{"formula": "CaLaCuTe2Se", "sg": "Cmcm, no. 63", "xc": "r²SCAN+rVV10", "mean Bader atomic volume of calcium [Å3]": 15.2, "mean Bader atomic volume of lanthanum [Å3]": 21.9, "mean Bader atomic volume of copper [Å3]": 16.2, "mean Bader atomic volume of tellurium [Å3]": 40.7, "mean Bader atomic volume of selenium [Å3]": 32.1}